First-principles data

Calculations on an O atom (bonded to 1 In, 1 Ga and 1 Zn; 2.66 Å from the defect) at an O vacancy (charge +2; the missing O was bonded to 1 In and 2 Zn; nearest metals Zn at 2.0 Å, In at 2.2 Å, Zn at 2.4 Å, Ga at 2.7 Å and Ga at 2.7 Å) in InGaZnO4 (amorphous) with r2SCAN meta-GGA (remark: not checked against measurements; a learned potential made the glass; without the cell's charged background, about 0.2 eV higher per unit of positive charge; with the core hole its sign may differ) yield an initial-state O 1s core-level binding energy shift relative to the O average in the defect-free film of 0.24 eV and an O 1s binding energy shift in the initial-state approximation, relative to the same atom without the defect of 0.28 eV.

Calculations on the reaction ZrCl3(NiPr2)⁺(g) → ZrCl2(NiPr2)(g) + Cl⁺(g) with ωB97M-V//ωB97X-D3(BJ) (remark: not checked against measurements) yield an E_diss at 0 K of 9.83 eV.

With DD-PBE0 on HSE06 geometries, we obtain for an yttrium–fluorine defect pair (Y_Hf–F_O) in hafnon (hafnium orthosilicate) (charge +1, spin 1/2, about Cs symmetry, nucleus: F with 1 Si at 1.66 Å, 1 Y at 2.30 Å and 1 Hf at 2.51 Å, part of the defect, 4.33 Å from the atom with the most spin) an isotropic part of the fluorine-19 hyperfine coupling of -0.44 MHz, an axial component b of the fluorine-19 hyperfine interaction (A∥ = a_iso + 2b) of 0.81 MHz and a N↑ − N↓ in the atom's Voronoi cell of 0.000 electrons.

With r2SCAN molecular dynamics, we obtain for one impact of a neutral 50 eV Ar atom on (2×1)-reconstructed silicon (100) surface with one hydrogen atom bonded to each dimer atom (75° from the surface normal, b = 1.98 Å from H (1.4 Å above the top) and b = 1.01 Å from H (1.4 Å above the top), T_slab = 0 K, depth below the uppermost host atom, negative above) (remark: one trajectory, not a mean) a nearest-neighbor distance dNN of the projectile at 234 fs of 3.26 Å.

With BEEF-vdW on rescaled rev-vdW-DF2 geometries, we obtain for Pd substituting for one Ti atom 1.0 Å beneath the Si-terminated (021) surface of C49-TiSi2 (a shortest, c intermediate, b longest axis) (remark: the same calculation in rev-vdW-DF2 missed its lab check on pure metals; the real surface would probably be partly covered by its own adatoms) a substitutional energy of Pd at the Ti site (μ_Pd and μ_Ti from the pure solids) of 1.15 eV and a segregation energy relative to the equivalent site 4.5 Å below the surface (negative if this site is favored) of -1.39 eV.

Calculations on the reaction Si-O + NH3 → Si-NH2 + H-O of one molecule with one Si-O bond in amorphous phase of Hf2Si2O5N2 (post-reaction structure for one representative 1.59 Å bond, target Si linked to 4 O, leaving-group O linked to 1 Si and 1 Hf at 129° to that bond) with r2SCAN+rVV10 (remark: a learned potential made the glass; other bonds change too) yield a Bader charge on the attacked Si atom of 3.21 e, a Bader effective charge of the departing O atom of -1.43 e, a QTAIM charge of the molecule's N atom of -1.66 e and a transferred-H Bader charge of 0.66 e.

Calculations on a free-standing 2 nm thick (0001) film of Cu2Al3 (P-3m1) (20 atomic layers, both faces Al-terminated and cut 0.95 Å above the next Cu layer, 300 K, current along [1-100]) with PBEsol on rescaled r2SCAN geometries (remark: not checked against measurements; run without spin, though it may be magnetic) yield a width-normalized ballistic conductance at ΔEF = -0.2 eV of 15.7 G₀/nm, a width-normalized ballistic conductance at ΔEF = -0.1 eV of 15.6 G₀/nm, a width-normalized ballistic conductance at ΔEF = +0.1 eV of 15.7 G₀/nm and a width-normalized ballistic conductance at ΔEF = +0.2 eV of 15.1 G₀/nm.

With r2SCAN+rVV10, we obtain for the 4H-SiC(000-1) surface with every top C atom bearing one H, once 1.0 HCl/nm² have been adsorbed (0.98 nm^2 surface supercell) (remark: a rebuilt layer, which a real surface needn't reach; on the hexagonally stacked one of this polytype's two terraces) an avg. Bader partial charge prior to modification, surface C binding 1 added H of -2.89 e, an average Bader charge on surface C atoms with 1 added H, after surface modification of -2.15 e, an initial mean bond distance to back-bonded Si neighbors, intact bonds, for surface C that takes up 1 added H of 1.884 Å and a mean bond distance from surface C carrying 1 added H to its back-bonded Si neighbours, intact bonds, after modification of 1.867 Å.

Calculations on the reaction cyclo[C(CH3)(NCH3)N(CH3)SiH]* → SiHC(CH3)(NCH3)2* on Co(0001) with rev-vdW-DF2 (remark: not checked against measurements) yield an energy of reaction with all species adsorbed separately of 0.91 eV.

With harmonic transition-state theory on RPBE//rev-vdW-DF2, we obtain for dissociation of adsorbed Si3H8 into SiH3SiHSiH3* and H* on Si-terminated TaSi2(10-12) bearing 3.9 N(CH3)2 per nm² (cell cross-section 1.53 nm^2) (remark: the surface itself rearranges; the layer rearranges into a higher form than its reference, and a lower one may exist; an adsorbed state may be short-lived; the saddle has no imaginary mode on a rigid slab; the saddle is mainly another motion than the bond's breaking) a log10 of the reverse reaction rate per site in s⁻¹ at unit coverages and 300 °C of -0.6.

With TASK, we obtain for interstitial oxygen near the interface between amorphous HfO2 and the underlying amorphous Al2O3 (interface 1, 1.9 Å inside the a-Al2O3, the +2 charge state binding to 1 Al and 2 Hf, the -2 state to 2 Al and 1 Hf) (remark: one site in one model; a metastable level in HSE06; the defect moves or rebonds away from this site; its depth differs with its charge; the same calculation in HSE06 missed its lab check) a Fermi level above the amorphous HfO2 VBM at which charge states 0 and -1 have equal formation energy of 2.04 eV.

With r2SCAN on r2SCAN+rVV10 geometries, we obtain for one He atom in amorphous phase of GeO2 (lowest-energy site in one cell, centered 3.26 Å from the nearest atom of the pristine glass, shortest contact He–O 3.26 Å) (remark: not checked against measurements; a learned potential made the glass) an insertion energy (from the gas phase, negative when bound) of -0.01 eV.